Calculated properties

Formula; Space group; System; Method; Remark; Result
gaseous Fe(dmbd)(CO)2; -; name: dicarbonyl(2,3-dimethylbutadiene)iron; ωB97M-V//ωB97X-D3(BJ); a ground state's spin is unsure; GS spin multiplicity 3
the reaction CH2CHCHCH2* → CH2CHCHCH* + H* on N/Ti-terminated TiN(100); -; -; optB88-vdW//rev-vdW-DF2; not checked against measurements; reaction energy at infinite separation of the adsorbed species 1.40 eV
Lu-substituted wurtzite AlN (33.3% cation-site substitution); -; (0001) film at -1% biaxial strain, one quasi-random Al32Lu16N48 cell; DFT (r2SCAN); the same calculation in r2SCAN+rVV10 missed its lab check; k_t^2 11.4 %
Ti substituting for Cu at the (211) twin boundary in θ-CuAl2; -; 2.71 solute atoms per nm²; r2SCAN + Landauer transport; "this method missed its lab check on pure metals' clean boundaries; may include another fault beside the boundary; a lower, rearranged form isn't counted; the solute changed the boundary's structure; may not be converged"; "excess specific resistance relative to the clean boundary 0.229 fΩ m²; specific resistance 1.14 fΩ m²; average reflection probability R 52.1 %; Landauer conductance per unit area 0.4557 ×10¹⁵ S/m²"
wurtzite ZnO with Li on 8.33% of the cation sites and Al on 8.33% of the cation sites; -; stress-free, one quasi-random Zn40Li4Al4O48 cell; r2SCAN+rVV10; -; "CN_eff(O) 3.8; mean O bond length 1.936 Å"
amorphous In-Ga-Zn oxide (In:Ga:Zn = 5:1:3); -; "In atom (bonded to 6 O; 2.68 Å from the defect) at interstitial H (charge +1; as a hydroxyl; nearest metals In at 2.5 Å, In at 2.6 Å, In at 2.7 Å, In at 2.7 Å and In at 3.0 Å)"; LAK on r2SCAN geometries; "such values missed their lab check, which had only other elements; a learned potential made the glass"; QCC C_Q for In-115 -86 MHz
clean cubic TaN(100) in a distorted geometry; -; "C atom (in C3H9Si; bonded to 3 H and Si; C-Si 1.89 Å; one of 2 alike) of reacted SiMe3Cl (split into C3H9Si (on Ta) and Cl (on Ta)), coverage 0.65 per nm²"; RPBE ΔSCF on r2SCAN+rVV10 geometries; "not checked against measurements; the thin slab distorts; the surface is metastable, as it has a lower form; the slab is probably too thin, so it may be 0.4 eV off; other products may be lower"; C 1s XPS chemical shift vs. C bonded to 3 H and Si in TMCS vapor with the work function of the adsorbate-free surface added -2.78 eV
hexagonal Ru; No. 194; Os on Ru's site at the coherent twin boundary on (10-12); DFT (r2SCAN); not checked against measurements; segregation energy at the smaller site in the fault plane (negative = bound) 0.014 eV
sapphire (Al2O3); -; complex of a Ge dopant on an Al site and the H interstitial, charge -2, C3 symmetry, local vibrational mode: the 2nd highest of 2, a bend or wag of H across its bonds to Ge and Al, 2-fold degenerate; HSE06 at r2SCAN's lattice; -; wave number within the harmonic approximation 1188 1/cm
In2O3 (amorphous); -; "O atom (bonded to 3 In; 3.43 Å from the defect) at an O vacancy holding two H (charge +2; as one H on metal and a hydroxyl; the missing O was bonded to 4 In; nearest metals In at 1.9 Å, In at 2.2 Å, In at 2.3 Å, In at 2.5 Å and In at 3.7 Å)"; DFT (r2SCAN); "such values missed their lab check; a learned potential made the glass"; "oxygen-17 quadrupolar coupling C_Q 4.92 MHz; electric field gradient asymmetry parameter 0.72"
Si(111) with one H on each top Si atom; -; "etch step (*Si)2SiF2 + F2(g) → (*Si)SiF3 + *SiF (F2 breaking the Si-Si back bond; once the site has reacted with 1 HF), 1.15 nm² cell"; rev-vdW-DF2//r2SCAN+rVV10; "not checked against measurements; a ligand bridges two atoms, which the equation doesn't show; other bonds change too"; reaction energy referenced to the separated reactants -5.62 eV
the second transition state in the aqueous cleavage of the Si-Ge bond of Si(GeH3)(OH)2-GeH3 (a cluster model of SiGe) by two HF; -; "3 further explicit waters, etchant at 1 mol/L, its parts already together, associative path; at this point: Si-Ge breaks"; ωB97M-V/SMD//B3LYP-D4; -; "Wiberg bond index of the Si–Ge bond to the leaving group 0.19; net atomic charge of the silicon centre from intrinsic atomic orbitals 1.53 e; IAO atomic charge on the departing Ge atom -0.36 e"
a-InGaZnO4 (cooling rate 3 K/ps); -; "Zn atom (bonded to 3 O and 1 H; to 4 O without the defect; 1.71 Å from the defect) at an O vacancy holding two H (charge 0; as two H on metals; the missing O was bonded to 1 In, 1 Ga and 2 Zn; nearest metals Ga at 1.9 Å, Zn at 2.2 Å, In at 2.4 Å, Zn at 2.5 Å and Ga at 3.5 Å)"; DFT (r2SCAN); "such values missed their lab check; a learned potential made the glass"; "⁶⁷Zn C_Q 12.8 MHz; electric field gradient asymmetry parameter 0.73"
adsorbed CHCHCHCC on silicon-terminated MoSi2(10-11) (hexagonal polymorph); -; -; rev-vdW-DF2; this method missed its lab check; formation energy w.r.t. CH4(g) + H2(g) 5.55 eV
conversion of adsorbed CH3NC(CH3)NCH2 and adsorbed oxygen into adsorbed CH3NC(CH3)NCH and adsorbed OH on Rh(111); -; -; rev-vdW-DF2; not checked against measurements; reaction energy at infinite separation of the adsorbed species 0.26 eV
(100) HfF4; -; reaction Hf* + 4 F* + 4 CH3OH(g) → Hf vacancy + Hf(OCH3)4(g) + 4 HF(g) at a top Hf atom (originally bonded to 6 F), 1.52 nm² cell; RPBE//r2SCAN+rVV10; r2SCAN+rVV10 missed its lab check on which materials etch; overall reaction energy per atom removed 2.91 eV